Calculated properties

* CaCuBi (P6₃/mmc, no. 194), crystal structure from r2SCAN: r2SCAN with spin–orbit coupling (remark: without dispersion, so weakly bound layers or chains may lie too far apart; its Fermi surface is small, so slight doping could change this greatly; it has a gap, or nearly one, in some functional, so may be no metal) average Fermi velocity 4.58 ×10⁵ m/s
* ordered Sc₀.₁₂₅Al₀.₈₇₅N (Cm, no. 8), phosphorus interstitial defect (Pᵢ), alloy with an ordered atomic arrangement: DD-RSH-CAM (remark: a lower state may be missing; this method missed its lab check) transition level ε(-/0) measured from the VBM 4.11 eV, transition level ε(-/0) measured down from the CBM 1.90 eV
* NH3 adsorbed on Ru(0001) precovered with 2.9 tmm per nm², 1.02 nm² cell, tmm: trimethylenemethane: r2SCAN+rVV10//rev-vdW-DF2 (remark: the same calculation in rev-vdW-DF2 missed its lab check on clean surfaces) adsorption energy, with more negative values meaning stronger binding -0.44 eV, shift in adsorption energy vs. the clean surface (positive if weaker) 0.86 eV
* Cu at the Σ9 (221)[1-10] symmetric tilt grain boundary in fcc Ir, substituting for Ir 2.4 Å from the boundary plane, one solute atom per 0.89 nm²: r2SCAN (remark: this method missed its lab check) energy of the segregated solute minus that of the solute on a substitutional site in bulk Ir -0.07 eV
* a 2-atom Ru cluster on Si(110), with one H on each top Si atom, lowest form found, including any reaction with the surface: r2SCAN+rVV10 (remark: it reacts with the surface, and a lower structure may well be missing) min. d(Ru–Ru), intracluster 2.80 Å, closest contact with a surface H atom 1.59 Å, cluster-projected net spin moment, Hirshfeld scheme 0.0 Bohr magnetons, metal–support adhesion energy of the whole cluster, with the free cluster held in its adsorbed shape (positive if bound) 8.42 eV
* a-Si₃N₄ surface bearing 4.3 NH₂ groups and 4.3 NH groups per nm², bis(cyclopentadienyl)ruthenium adsorbed on a full inhibitor layer of acetylacetone (enol) (bound by Hacac + NH2* → C5H7O2* + NH3; 3.4 per nm²), less one molecule per cell,, 1.16 nm² supercell: rev-vdW-DF2//r2SCAN+rVV10 (remark: not checked against measurements; one patch of a glass that a learned potential made; the slab has a lower form) molecular adsorption energy, E(surface + molecule) − E(surface) − E(molecule) -0.65 eV
* baddeleyite-type hafnium oxide, gold interstitial defect (Auᵢ): HSE06 (remark: this charge state isn't settled) nearest-neighbour distance dNN of Au (neighbour: O), charge -2 2.30 Å, nearest-neighbour distance dNN of Au (neighbour: O), charge -3 2.30 Å
* CoAl (Pm-3m), free-standing 1.26 nm diameter [111] nanowire, 54 atoms per repeat, as Al27Co27: PBEsol fractional coordination loss 1 − ⟨Z⟩/Z_bulk of the ideal cut (neighbors within 2.93 Å) 19 %, fraction of undercoordinated atoms in the ideal bulk-cut structure 56 %
* gas-phase formation of SiHCl₂I and AlClI₂ from SiHCl₃ and AlI₃ via ligand exchange: transition-state theory with Eckart tunneling on r2SCAN-D4//ωB97X-D3(BJ) (remark: not checked against measurements) log10 of the bimolecular rate constant in cm³/(molecule·s) at 100 °C (high-pressure limit) -23.3, log10 of the bimolecular rate constant in cm³/(molecule·s) at 200 °C (high-pressure limit) -21.6, log10 of the bimolecular rate constant in cm³/(molecule·s) at 300 °C (high-pressure limit) -20.5, log10 of the bimolecular rate constant in cm³/(molecule·s) at 400 °C (high-pressure limit) -19.7
* C interstitial near the SiO₂/4H-SiC(112̄0) interface, 0.9 Å into the 4H-SiC from interface 1, bonded to 1 C + 2 Si at charge +2, bonded to 1 C + 3 Si at charge -2: HSE06 (remark: one site in one model; a lower state of another sort isn't counted; the defect moves or rebonds away from this site; this method missed its lab check) position of the +1/0 charge transition level relative to the valence-band maximum of 4H-SiC 0.77 eV, +1/0 defect level measured down from the conduction-band bottom of 4H-SiC 2.37 eV, defect level (+1/0) above EV of a-SiO₂ 3.17 eV, conduction band minimum of amorphous SiO₂ minus the (+1/0) charge transition level 4.30 eV
* gas-phase oxidative addition WCp2 + SiH4 → WH(SiH3)Cp2: ωB97M-V//ωB97X-D3(BJ) (remark: spin-contaminated) Eckart tunnelling correction κ at 100 °C for the highest transition state in the singlet channel 1.1, Eckart tunnelling correction κ at 200 °C for the highest transition state in the singlet channel 1, Eckart tunnelling correction κ at 300 °C for the highest transition state in the singlet channel 1, Eckart tunnelling correction κ at 400 °C for the highest transition state in the singlet channel 1
* elementary step CN* -> C* + N* on the Rh(211) surface: optB88-vdW//rev-vdW-DF2 (remark: the same calculation in rev-vdW-DF2 missed its lab check) activation barrier relative to the adsorbed reactant 1.62 eV
* 4H-silicon carbide, chlorine–vacancy defect pair (ClC–VSi), 4H polytype, charge +2, spin 3/2, on the hexagonal site of Si and the quasi-cubic site of C, about Cs symmetry, nucleus: C with 3 Si at 1.84 to 1.85 Å, with the most spin, mean of 3 alike: r2SCAN on HSE06 geometries (remark: a state with opposed spins is lower; the ground state is unsure) Voronoi spin population of the atom 0.750 electrons
* LuCd₂ (P6/mmm, no. 191), single-crystalline, (112̄0) top surface, in-plane current with I ⟂ [0001], specularity parameter p = 0 at all surfaces: PBEsol + a Boltzmann size-effect model (remark: not checked against measurements; its bulk resistivity comes from a calculation that missed its lab check; the phonons aren't converged; the lattice has imaginary phonons at 295 K in one or more functionals) resistivity at 295 K for a film thickness of 5 nm 34.0 micro-ohm cm, resistivity at 295 K for a film thickness of 10 nm 25.8 micro-ohm cm, resistivity at 295 K for a film thickness of 20 nm 21.6 micro-ohm cm
* the reaction cyclo[CCHCHCHCH]* → CHCHCHCCH* on Si-terminated MnP-type RhSi(011) (axes b < a < c): rev-vdW-DF2 stretched C–C distance of the dissociating bond in the transition state 2.27 Å, magnitude of the imaginary vibrational wavenumber at the saddle point, slab kept rigid 299 cm-1, net Bader charge of the adsorbate at the transition state -1.24 e, E_ZPE(TS) − E_ZPE(IS) -0.08 eV
* wurtzite AlN (P63mc), Mg on Al's site, charge 0, spin 1/2, about C3v symmetry, nucleus: Al with 4 N at 1.89 to 1.90 Å, 4.24 Å from the atom with the most spin, mean of 6 alike: HSE06 ²⁷Al CQ 1.39 MHz, asymmetry parameter η 0.85, Voronoi spin population of the atom 0.001 electrons, d-orbital spin population in the atom's PAW sphere 0.001 electrons